{"compound": "trigonal Ba2Mg6In", "space_group": "P-3m1", "method": "r2SCAN+D4+SOC", "mean density of states in a window of roughly ±0.2 eV centred on EF [states/eV per atom]": 0.555}